First-principles data

With r2SCAN+rVV10, we obtain for H1 O2 Sc1 in Cmc21 a V/N of 10.5 A^3/atom. Calculations on TaGa4 in Im-3m with DFT (r2SCAN) yield a V/N of 21.7 A^3/atom.